compound	symmetry	functional	magnetization M [μB/atom]
Bi4Ge5Te11	R-3m	r2SCAN+D4	0.00
dibarium ferrite	P21/m	r2SCAN+U	0.00
GdAuIn	P-62m	r2SCAN meta-GGA	0.00
MgNi2C	P4/mmm	r2SCAN meta-GGA	0.17
IrAsI	P-3m1	r2SCAN+D3	0.00
NaPd6Pb	Fm-3m	DFT (PBE)	0.00
YCo2P2	I4/mmm	r2SCAN meta-GGA	0.00
Fe3Co2Ga	P4mm	r2SCAN meta-GGA	1.84